Computed values

Formula; Symmetry; System; Method; BE relative to the VBM [eV]
chalcopyrite InGaP2; I-42d; In 3d5/2 core level; hybrid DFT (HSE06); 441.09